We ran DFT-r2SCAN on N on O's site with added F near the interface of amorphous SiO2 on amorphous InGaZnO4 (6.5 Å into the amorphous InGaZnO4 from interface 1) (remark: one site in one model; shallow levels aren't counted; includes a wider rearrangement of the stack; its depth differs with its charge) and found that its stable charge state at the a-InGaZnO4 VBM is 4 e and its stable charge state at the CBM of amorphous InGaZnO4 is -2 e.